First-principles data

TaNi2Al in Fm-3m | v2-sregTM | density of states within about 0.4 eV of the Fermi energy: 0.608 states/eV per atom